Calculated properties

r2SCAN+SOC predicts that ScCuSnS$_3$ (110) [Cmc2$_1$] (thickness t = 7.2 Å) has a theoretical direct band gap of 1.603 eV.
r2SCAN+rVV10+SOC predicts that Rb$_2$PdH$_2$ (001) [I4/mmm] (thickness t = 12.7 Å) has a surface energy per unit area of 0.17 J/m².
r2SCAN gives a neutral Zn vacancy (site 2 of 2) in Cd2ZnS3 [Cm] (36-atom cell, from the pure elements) an E$_{form}$ of 4.59 eV.
r2SCAN predicts that the point defect $\mathrm{Ge_{Si}}$ (next to 4 Ni) in VNiSi [P3m1] (sublattice concentration 1/12) has a substitutional energy of 0.47 eV.
r2SCAN+D3(BJ) predicts that the neutral point defect $\mathrm{I_{Ca}}$ in CaCdI$_4$ [C2/m] (36-atom host supercell) (remark: doubtful) has a largest local magnetic moment (spin contribution) of 1.158 μ_B.
HSE06 predicts that the point defect $\mathrm{Mn_{Sc}}$ in scandium orthoaluminate perovskite [Pnma] (sublattice concentration 1/8) (remark: doubtful) has a theoretical max. energy gap near E$_F$ of 2.693 eV.
r2SCAN predicts that Cl substituting for Se (3-fold site) in Cr4SbSe8 [R-3m] (1 in 16) has a DOS within ~0.4 eV of E$_F$ of 0.248 states/eV per atom, a DOS spin polarization near E$_F$ of 79.41 %, a cell spin magnetic moment of 23.08 μ_B and a largest local magnetic moment (spin contribution) of 3.276 μ_B.
HSE06 gives ordered Ba$_{0.75}$Sr$_{0.25}$Se$_{0.75}$Te$_{0.25}$ [Immm] a mean atomic volume of 36.9 A^3/atom.
HSE06 gives the point defect $\mathrm{Pb_{Hf}}$ in HfTi$_4$NbN$_6$ [P4mm] (sublattice concentration 1/4) a DOS within ~0.4 eV of E$_F$ of 0.263 states/eV per atom.
r2SCAN predicts that Mo$_4$Rh$_2$AlNi [P4/mmm] has a lattice constant a of 2.692 angstrom, a c lattice constant of 7.882 angstrom, a mass density of 9.813 g/cm³, an average nearest-neighbor distance of 2.692 angstrom, a mean nearest-neighbour (NN) distance of aluminum for a coordination number of 12 of 2.726 angstrom and a mean nearest-neighbour (NN) distance of nickel for a coordination number of 12 of 2.726 angstrom.
r2SCAN predicts that the neutral point defect $\mathrm{In_{As}}$ (site 1 of 5) in In$_2$Ga$_2$BAs$_5$ [Cm] (50-atom host supercell) has a cell spin magnetic moment of 0.000 μ_B and a largest local magnetic moment (spin contribution) of 0.000 μ_B.
optB88-vdW gives TaNbN [P2$_1$/m] a DOS within ~0.2 eV of E$_F$ of 0.428 states/eV per atom.
HLE17 gives a (101) film of Ca4PtAu (about 12 Å thick ({111} on the underlying cubic axes), with Y for the outermost Ca) a work function φ of 2.85 eV.
TASK gives lanthanum yttrium sulfide (110) [P2$_1$/m] (thickness t = 10.6 Å) an IP of 6.07 eV.
HSE06 predicts that the neutral point defect $\mathrm{Au_{i}}$ in AuRhO$_2$ [P6$_3$/mmc] (vs. pure elements, 32 atoms/cell) (remark: doubtful: it includes the strain energy of another functional's geometry) has an E$_{form}$ of 6.80 eV.
r2SCAN predicts that NbRu$_2$NiAl$_2$ (010) [Amm2] (thickness t = 4.2 Å) has an average nearest-neighbor distance of 2.520 angstrom, a film thickness (nucleus to nucleus) of 2.257 angstrom and a min. internuclear distance of 2.493 angstrom.
HSE06 gives Fr$_2$WOCl$_5$ (100) [I4mm] (thickness t = 10.7 Å) a work function φ of 4.64 eV.
HSE06 predicts that a neutral Cu vacancy (site 1 of 2) in TaRhCu2 [I-4m2] (36-atom cell) has a DOS within ~0.4 eV of E$_F$ of 0.309 states/eV per atom.
LDA predicts that the point defect $\mathrm{Hg_{Al}}$ in TiAuAl [F$\bar{4}$3m] (sublattice concentration 1/8) (remark: doubtful: the moment doesn't fit the electron count, so bands are partly filled on this k-mesh) has a theoretical max. energy gap near E$_F$ of 0.439 eV and a theoretical E$_{gap}$ (HOMO-LUMO) of 0.000 eV.
PBEsol predicts that VSiGe [P3$_1$12] has a theoretical energy band gap of 0.00 eV.
PET-OMat-S (machine-learned potential) predicts that ordered Hf$_2$Ge$_{0.5}$Si$_{0.5}$ [I422] (remark: without LO-TO splitting) has a highest-frequency Γ mode without LO–TO splitting of 319 cm⁻¹.
HISS predicts that PdAu$_2$Zn$_2$ (0001) [R$\bar{3}$m] (thickness t = 9.5 Å) has a theoretical energy band gap of 0.00 eV.
PBEsol predicts that MgPd$_3$Cu$_2$ (10$\bar{1}$0) [P$\bar{3}$m1] (thickness t = 14.7 Å) has a work function φ of 4.71 eV.
r2SCAN predicts that Hf$_4$Ni$_3$Au [Pm] has a DOS within ~0.4 eV of E$_F$ of 0.634 states/eV per atom.